First-principles data

DFT (PBEsol) run on Cu₂ZnHfS₄ in P4̄2m finished: volume = 19.2 Å³/atom